Relaxed structures from a DFT study of a free-standing (010) film of 6 cation layers cut from polar orthorhombic (Pca21) Hf0.5Zr0.5O2; polar axis c, Hf and Zr in alternate planes, 2×1 cell, bare, doped with 1 Ti for Hf per 53 Å² cell

They can include metastable forms, forms that only their symmetry keeps from distorting, and reference structures, such as a clean host or a free molecule. Many lattices were held, and may come from another functional. Learned potentials proposed many of the starting structures, and made any amorphous part.

A film (11 Hf, 48 O, 1 Ti and 12 Zr atoms), relaxed in r2SCAN+rVV10:
72
Lattice="10.1229 0 0 -0.0189 5.2481 0 0 0 29" pbc="T T F"
O 2.149 4.436 7.006
O 5.013 4.356 7.022
O 10.061 1.363 7.198
O 7.235 1.432 7.323
Zr 3.498 3.447 7.968
Hf 6.247 0.016 8.256
Hf 1.174 0.3 8.298
Zr 8.76 2.206 8.372
O 2.335 1.922 8.88
O 0.006 3.877 9.143
O 7.521 3.864 9.116
O 5.042 1.135 9.477
O 4.965 3.734 9.48
O 2.544 4.518 9.574
O 7.58 1.131 9.816
O 10.102 1.273 9.849
Hf 6.265 2.597 10.562
Hf 1.332 2.847 10.564
Zr 8.813 4.924 10.645
Zr 4.111 5.112 10.859
O 8.128 3.14 11.558
O 3.122 3.177 11.604
O 0.483 4.415 11.662
O 5.752 4.253 11.771
O 5.448 1.552 12.13
O 2.985 0.593 12.336
O 8.204 0.555 12.415
O 0.647 1.878 12.357
Hf 1.238 0.086 13.322
Zr 3.755 2.361 13.33
Zr 8.915 2.369 13.277
Hf 6.389 0.065 13.408
O 5.066 3.746 14.305
O 2.519 3.941 14.305
O 7.596 3.903 14.307
O 0.01 3.768 14.373
O 0.017 1.118 14.716
O 5.078 1.145 14.65
O 2.542 1.274 14.715
O 7.591 1.319 14.721
Hf 1.324 2.687 15.618
Hf 6.288 2.716 15.691
Zr 8.809 4.988 15.695
Zr 3.841 4.991 15.751
O 3.137 3.175 16.608
O 8.037 3.22 16.678
O 5.696 4.505 16.664
O 0.374 4.17 16.899
O 0.698 1.621 17.255
O 5.544 1.785 17.336
O 8.197 0.556 17.43
O 3.073 0.513 17.476
Zr 9.182 2.498 18.153
Zr 3.78 2.287 18.388
Hf 6.391 0.244 18.452
Hf 1.184 5.225 18.472
O 2.527 3.753 19.202
O 5.074 3.876 19.167
O 7.568 1.969 19.419
O -0.006 3.753 19.54
O 10 1.108 19.554
O 5.066 1.235 19.847
O 2.45 1.216 19.923
O 7.364 4.59 20.195
Zr 3.733 4.82 20.6
Ti 6.261 3.054 20.68
Hf 1.182 2.645 20.776
Zr 8.483 0.946 21.026
O 5.1 3.926 21.733
O 2.252 4.011 21.701
O 7.106 2.027 21.91
O 10.004 1.813 21.994

A film (11 Hf, 48 O, 1 Ti and 12 Zr atoms), relaxed in r2SCAN+rVV10:
72
Lattice="10.1229 0 0 -0.0189 5.2481 0 0 0 29" pbc="T T F"
O 2.144 4.439 6.988
O 5.007 4.361 7.008
O 10.052 1.366 7.18
O 7.226 1.437 7.308
Zr 3.491 3.451 7.953
Hf 6.239 0.022 8.243
Hf 1.167 0.303 8.279
Zr 8.753 2.21 8.355
O 2.327 1.925 8.861
O -0.001 3.88 9.124
O 7.514 3.869 9.102
O 5.035 1.139 9.466
O 4.959 3.737 9.467
O 2.537 4.522 9.557
O 7.573 1.136 9.8
O 10.094 1.276 9.829
Hf 6.257 2.6 10.55
Hf 1.324 2.849 10.545
Zr 8.806 4.929 10.628
Zr 4.103 5.114 10.845
O 8.118 3.145 11.544
O 3.113 3.183 11.589
O 0.476 4.419 11.64
O 5.738 4.253 11.766
O 5.442 1.554 12.121
O 2.977 0.602 12.316
O 0.635 1.881 12.334
O 8.193 0.555 12.399
Hf 1.23 0.091 13.298
Zr 3.754 2.368 13.313
Zr 8.903 2.37 13.262
Hf 6.381 0.068 13.4
O 5.062 3.748 14.303
O 0.002 3.771 14.346
O 2.514 3.947 14.283
O 7.587 3.907 14.302
O 5.074 1.15 14.648
O 0.007 1.119 14.687
O 2.537 1.279 14.693
O 7.583 1.327 14.702
Hf 1.313 2.689 15.587
Hf 6.285 2.719 15.698
Zr 3.833 4.995 15.731
Zr 8.802 4.989 15.68
O 3.12 3.184 16.591
O 8.028 3.225 16.68
O 5.684 4.512 16.661
O 0.358 4.161 16.879
O 0.695 1.609 17.208
O 8.159 0.566 17.39
O 5.542 1.808 17.363
O 3.078 0.531 17.456
Zr 9.2 2.479 18.137
Hf 6.392 0.248 18.445
Zr 3.742 2.308 18.371
Hf 1.19 5.213 18.441
O 2.532 3.782 19.168
O 5.037 3.924 19.174
O 7.595 1.932 19.432
O 9.967 1.031 19.461
O 0.031 3.686 19.533
O 2.409 1.266 19.9
O 5.055 1.273 19.889
O 7.383 4.598 20.173
Zr 3.664 4.843 20.603
Ti 1.195 2.673 20.7
Hf 6.225 2.963 20.731
Zr 8.592 0.877 21.006
O 2.097 3.92 21.606
O 0.094 1.835 21.837
O 4.929 3.996 21.808
O 7.301 1.911 22.012

A film (11 Hf, 48 O, 1 Ti and 12 Zr atoms), relaxed in r2SCAN+rVV10:
72
Lattice="10.1229 0 0 -0.0189 5.2481 0 0 0 28.9" pbc="T T F"
O 2.162 4.441 6.979
O 5.025 4.365 6.997
O 10.073 1.369 7.17
O 7.246 1.44 7.296
Zr 3.511 3.453 7.942
Hf 6.259 0.025 8.232
Hf 1.186 0.306 8.269
Zr 8.773 2.213 8.344
O 2.348 1.928 8.853
O 0.018 3.884 9.114
O 7.533 3.872 9.091
O 5.055 1.142 9.455
O 4.978 3.74 9.455
O 2.557 4.524 9.547
O 7.592 1.139 9.789
O 10.113 1.28 9.819
Hf 6.278 2.604 10.538
Hf 1.344 2.853 10.536
Zr 8.826 4.932 10.617
Zr 4.122 5.117 10.833
O 8.138 3.148 11.531
O 3.133 3.185 11.58
O 0.497 4.423 11.629
O 5.758 4.257 11.753
O 5.463 1.56 12.111
O 2.999 0.603 12.308
O 0.658 1.883 12.324
O 8.213 0.559 12.387
Zr 8.924 2.374 13.248
Hf 1.252 0.093 13.29
Zr 3.775 2.369 13.305
Hf 6.399 0.074 13.387
O 0.022 3.774 14.33
O 5.08 3.755 14.295
O 2.535 3.947 14.276
O 7.605 3.912 14.283
O 5.094 1.153 14.64
O 0.027 1.124 14.677
O 2.559 1.278 14.685
O 7.602 1.331 14.69
Hf 1.338 2.692 15.574
Hf 6.302 2.725 15.681
Zr 3.855 4.996 15.734
Zr 8.82 4.993 15.662
O 3.146 3.183 16.588
O 8.047 3.234 16.651
O 5.701 4.514 16.666
O 0.384 4.163 16.851
O 0.726 1.602 17.197
O 5.57 1.813 17.349
O 8.181 0.574 17.381
O 3.101 0.524 17.462
Zr 9.215 2.471 18.094
Zr 3.782 2.3 18.372
Hf 1.193 5.207 18.433
Hf 6.408 0.263 18.454
O 2.53 3.746 19.189
O 5.07 3.927 19.193
O 7.636 1.983 19.424
O 9.991 1.058 19.476
O 0.006 3.715 19.463
O 2.44 1.217 19.903
O 5.071 1.279 19.86
O 7.456 4.683 20.186
Zr 3.667 4.831 20.634
Hf 1.125 2.606 20.73
Zr 6.272 3.025 20.767
Ti 8.489 0.973 20.891
O 2.161 3.984 21.673
O 4.989 4.037 21.841
O 7.238 1.726 21.921
O 9.9 1.694 21.853

A film (11 Hf, 48 O, 1 Ti and 12 Zr atoms), relaxed in r2SCAN+rVV10:
72
Lattice="10.1229 0 0 -0.0189 5.2481 0 0 0 29" pbc="T T F"
O 2.177 4.421 6.984
O 5.041 4.352 7.015
O 10.081 1.347 7.175
O 7.254 1.424 7.316
Zr 3.525 3.439 7.954
Hf 6.273 0.006 8.255
Hf 1.199 0.287 8.272
Zr 8.786 2.195 8.355
O 2.36 1.91 8.854
O 0.031 3.863 9.117
O 7.55 3.855 9.113
O 5.07 1.118 9.482
O 4.997 3.717 9.474
O 2.573 4.508 9.554
O 7.608 1.124 9.81
O 0.002 1.259 9.819
Hf 1.359 2.831 10.54
Hf 6.289 2.58 10.562
Zr 8.843 4.914 10.629
Zr 4.137 5.09 10.854
O 8.142 3.132 11.554
O 3.146 3.162 11.589
O 0.518 4.407 11.621
O 5.758 4.222 11.795
O 5.486 1.529 12.139
O 3.011 0.592 12.314
O 0.654 1.858 12.314
O 8.221 0.519 12.413
Hf 1.262 0.078 13.288
Zr 8.93 2.35 13.258
Zr 3.794 2.355 13.318
Hf 6.418 0.042 13.423
O 0.025 3.747 14.285
O 5.108 3.72 14.329
O 2.551 3.935 14.262
O 7.63 3.896 14.373
O 0.036 1.117 14.671
O 5.115 1.131 14.668
O 2.562 1.277 14.682
O 7.626 1.318 14.725
Hf 1.311 2.69 15.58
Hf 6.34 2.7 15.727
Zr 3.839 4.981 15.715
Zr 8.875 4.992 15.689
O 3.152 3.172 16.567
O 0.579 4.393 16.613
O 5.737 4.484 16.675
O 8.168 3.165 16.791
O 0.56 1.767 17.256
O 8.196 0.527 17.429
O 3.056 0.556 17.406
O 5.568 1.789 17.368
Ti 9.045 2.284 18.165
Zr 3.736 2.309 18.338
Zr 1.118 5.23 18.35
Hf 6.375 0.209 18.459
O 2.446 3.782 19.12
O 4.974 3.919 19.146
O 9.954 3.618 19.216
O 7.575 1.916 19.429
O 9.938 1.027 19.513
O 2.405 1.295 19.833
O 5.019 1.257 19.86
O 7.304 4.574 20.203
Hf 1.049 2.675 20.59
Zr 3.575 4.856 20.586
Hf 6.128 2.95 20.715
Zr 8.479 0.875 21.069
O 1.945 4.159 21.537
O 4.808 3.938 21.785
O 9.972 1.887 21.918
O 7.106 1.842 22.016

A film (11 Hf, 48 O, 1 Ti and 12 Zr atoms), relaxed in r2SCAN+rVV10:
72
Lattice="10.1229 0 0 -0.0189 5.2481 0 0 0 28.9" pbc="T T F"
O 5.069 4.341 7.008
O 2.213 4.442 6.981
O -0.006 1.384 7.142
O 7.287 1.45 7.252
Zr 3.55 3.469 7.977
Hf 6.29 0.057 8.209
Hf 1.226 0.319 8.251
Zr 8.805 2.23 8.3
O 2.363 1.952 8.849
O 7.575 3.902 9.05
O 0.052 3.899 9.088
O 5.069 1.181 9.414
O 5.037 3.791 9.499
O 2.596 4.559 9.547
O 7.606 1.165 9.749
O 0.002 1.29 9.783
Hf 6.309 2.612 10.542
Hf 1.362 2.868 10.523
Zr 8.842 4.949 10.561
Zr 4.176 5.16 10.854
O 8.151 3.165 11.479
O 3.145 3.207 11.563
O 0.479 4.433 11.607
O 5.783 4.267 11.868
O 5.451 1.533 12.04
O 2.945 0.623 12.233
O 8.104 0.571 12.328
O 0.61 1.888 12.283
Zr 8.901 2.391 13.204
Hf 1.243 0.1 13.263
Ti 6.473 0.091 13.29
Zr 3.786 2.342 13.262
O 2.494 3.954 14.227
O 7.503 3.991 14.184
O 5.003 3.613 14.335
O 10.086 3.783 14.285
O 5.159 0.99 14.476
O 0.011 1.129 14.632
O 2.57 1.289 14.65
O 7.594 1.354 14.591
Hf 1.306 2.703 15.53
Hf 6.284 2.675 15.62
Zr 8.767 5.012 15.595
Zr 3.871 4.966 15.663
O 3.081 3.191 16.549
O 8.049 3.216 16.542
O 5.693 4.465 16.622
O 0.345 4.188 16.801
O 0.677 1.642 17.162
O 5.492 1.759 17.241
O 8.146 0.569 17.313
O 3.052 0.51 17.383
Zr 9.161 2.505 18.068
Zr 3.718 2.294 18.294
Hf 6.363 0.217 18.378
Hf 1.174 5.225 18.362
O 2.472 3.753 19.133
O 4.993 3.888 19.097
O 7.584 1.904 19.346
O 10.006 1.12 19.438
O 10.061 3.77 19.458
O 2.439 1.239 19.828
O 5.049 1.251 19.788
O 7.356 4.546 20.044
Hf 6.196 2.923 20.636
Zr 3.657 4.826 20.572
Hf 1.146 2.647 20.677
Zr 8.544 0.824 20.95
O 2.138 4.049 21.625
O 4.968 3.99 21.741
O 10.056 1.724 21.904
O 7.195 1.806 21.919

A film (11 Hf, 48 O, 1 Ti and 12 Zr atoms), relaxed in r2SCAN+rVV10:
72
Lattice="10.1229 0 0 -0.0189 5.2481 0 0 0 28.9" pbc="T T F"
O 5.075 4.322 7.002
O 2.225 4.407 6.984
O 10.105 1.323 7.17
O 7.283 1.414 7.291
Zr 3.572 3.433 7.964
Hf 6.292 0.009 8.235
Hf 1.232 0.266 8.258
Zr 8.803 2.174 8.343
O 2.393 1.895 8.822
O 7.576 3.845 9.035
O 0.074 3.842 9.103
O 5.076 1.125 9.459
O 5.029 3.739 9.483
O 2.599 4.498 9.578
O 7.613 1.093 9.79
O 0.037 1.229 9.815
Hf 1.433 2.803 10.499
Hf 6.295 2.575 10.553
Zr 8.865 4.882 10.567
Zr 4.203 5.093 10.899
O 8.186 3.07 11.401
O 3.203 3.105 11.582
O 0.49 4.256 11.668
O 5.879 4.252 11.788
O 5.437 1.498 12.087
O 0.797 1.732 12.266
O 8.35 0.4 12.413
O 3.055 0.48 12.397
Zr 9.109 2.39 13.049
Zr 3.781 2.303 13.336
Hf 1.206 5.237 13.318
Hf 6.521 0.171 13.41
O 7.363 2.047 14.028
O -0.012 3.703 14.313
O 5.109 3.753 14.277
O 2.515 3.858 14.28
O 5.11 1.132 14.717
O 10.041 1.057 14.655
O 2.49 1.219 14.709
O 7.617 4.597 14.997
Hf 1.236 2.636 15.57
Zr 6.327 2.709 15.715
Zr 3.805 4.928 15.694
Ti 8.942 0.097 16.004
O 8.113 1.738 16.532
O 2.997 3.148 16.619
O 5.5 4.359 16.741
O 0.281 4.171 16.881
O 0.492 1.571 17.154
O 2.982 0.51 17.416
O 5.509 1.688 17.356
O 8.018 4.476 17.597
Zr 9.094 2.725 18.147
Zr 3.733 2.266 18.332
Hf 1.21 0.042 18.47
Hf 6.307 0.051 18.459
O 7.568 1.714 19.243
O 2.459 3.734 19.206
O 4.993 3.795 19.206
O 10.018 1.344 19.425
O 10.054 3.974 19.673
O 5.021 1.137 19.905
O 2.42 1.207 19.876
O 7.318 4.407 20.214
Hf 6.215 2.757 20.724
Zr 3.682 4.743 20.686
Hf 1.149 2.649 20.765
Zr 8.66 0.661 20.873
O 2.157 4.014 21.741
O 4.935 3.764 21.819
O 0.041 1.522 21.916
O 7.349 1.661 21.887

A film (11 Hf, 48 O, 1 Ti and 12 Zr atoms), relaxed in r2SCAN+rVV10:
72
Lattice="10.1229 0 0 -0.0189 5.2481 0 0 0 29" pbc="T T F"
O 2.14 4.447 7.022
O 5.01 4.369 7.022
O 10.07 1.388 7.219
O 7.248 1.444 7.326
Zr 3.5 3.467 7.978
Hf 6.251 0.029 8.254
Hf 1.177 0.319 8.32
Zr 8.758 2.216 8.393
O 2.329 1.947 8.9
O 7.529 3.876 9.114
O 0.022 3.893 9.202
O 5.04 1.157 9.461
O 4.974 3.761 9.484
O 2.552 4.546 9.582
O 7.575 1.13 9.815
O 10.103 1.277 9.87
Hf 6.26 2.604 10.568
Hf 1.347 2.864 10.575
Zr 8.807 4.94 10.67
Zr 4.124 5.134 10.867
O 8.153 3.138 11.544
O 3.143 3.183 11.568
O 5.754 4.249 11.776
O 0.517 4.45 11.778
O 5.396 1.536 12.102
O 2.914 0.599 12.308
O 0.682 1.857 12.342
O 8.144 0.557 12.389
Ti 1.272 0.171 13.207
Zr 8.907 2.34 13.285
Zr 3.715 2.391 13.318
Hf 6.368 0.077 13.419
O 2.419 3.995 14.229
O 5.006 3.768 14.279
O 7.549 3.9 14.291
O 10.044 3.637 14.419
O 0.051 0.976 14.557
O 5.054 1.173 14.635
O 2.526 1.293 14.655
O 7.594 1.323 14.718
Hf 1.288 2.659 15.568
Hf 6.246 2.735 15.684
Zr 3.764 5.005 15.686
Zr 8.822 4.963 15.663
O 3.084 3.19 16.553
O 5.625 4.511 16.63
O 7.966 3.242 16.687
O 0.335 4.117 16.894
O 0.578 1.55 17.13
O 5.515 1.798 17.334
O 3.006 0.543 17.408
O 8.148 0.549 17.379
Zr 9.143 2.483 18.117
Zr 3.73 2.305 18.341
Hf 6.369 0.22 18.412
Hf 1.149 5.215 18.423
O 4.993 3.898 19.139
O 2.474 3.759 19.159
O 7.578 1.896 19.411
O 10.009 1.12 19.496
O 10.054 3.76 19.517
O 5.037 1.256 19.841
O 2.434 1.245 19.86
O 7.347 4.549 20.107
Zr 3.656 4.834 20.611
Hf 1.14 2.643 20.729
Hf 6.191 2.925 20.688
Zr 8.533 0.825 21.009
O 2.128 4.063 21.656
O 4.953 3.988 21.787
O 10.051 1.727 21.959
O 7.187 1.812 21.978

A film (11 Hf, 48 O, 1 Ti and 12 Zr atoms), relaxed in r2SCAN+rVV10:
72
Lattice="10.1229 0 0 -0.0189 5.2481 0 0 0 28.9" pbc="T T F"
O 2.233 4.44 6.989
O 5.099 4.354 7.051
O 10.104 1.361 7.179
O 7.281 1.435 7.349
Zr 3.571 3.461 7.983
Hf 6.298 0.03 8.301
Hf 1.234 0.297 8.262
Zr 8.817 2.211 8.366
O 2.386 1.932 8.845
O 0.059 3.877 9.09
O 7.578 3.871 9.161
O 5.082 1.152 9.496
O 5.022 3.75 9.525
O 2.61 4.536 9.563
O 0.027 1.269 9.812
O 7.628 1.159 9.856
Hf 1.406 2.852 10.515
Hf 6.3 2.609 10.606
Zr 8.874 4.932 10.618
Zr 4.178 5.128 10.918
O 8.241 3.122 11.602
O 3.164 3.195 11.613
O 0.56 4.433 11.553
O 5.89 4.303 11.796
O 5.383 1.545 12.108
O 2.957 0.592 12.33
O 0.642 1.918 12.292
O 8.373 0.495 12.453
Ti 8.993 2.321 13.086
Zr 1.144 0.072 13.262
Hf 6.481 0.195 13.431
Zr 3.716 2.347 13.357
O 7.384 2.046 14.037
O 4.995 3.773 14.268
O 9.911 3.774 14.318
O 2.39 3.903 14.286
O 10.009 1.196 14.56
O 5.074 1.162 14.719
O 2.446 1.255 14.709
O 7.383 4.534 14.994
Hf 1.143 2.668 15.538
Hf 6.249 2.731 15.699
Zr 3.735 4.944 15.717
Zr 8.97 0.052 15.946
O 8.001 1.908 16.535
O 2.919 3.153 16.613
O 5.406 4.332 16.77
O 0.278 4.067 16.942
O 0.351 1.453 17.075
O 5.431 1.681 17.349
O 2.9 0.523 17.425
O 7.965 4.535 17.671
Zr 8.984 2.724 18.154
Zr 3.679 2.285 18.326
Hf 1.155 0.055 18.511
Hf 6.224 0.056 18.483
O 2.396 3.743 19.224
O 4.928 3.792 19.237
O 7.495 1.714 19.262
O 9.974 1.407 19.414
O 9.983 4.031 19.724
O 4.954 1.139 19.921
O 2.356 1.215 19.886
O 7.242 4.409 20.251
Zr 3.624 4.746 20.714
Hf 1.084 2.675 20.778
Hf 6.154 2.755 20.759
Zr 8.613 0.657 20.862
O 4.867 3.757 21.849
O 2.098 4.028 21.766
O 10.111 1.517 21.911
O 7.3 1.645 21.896
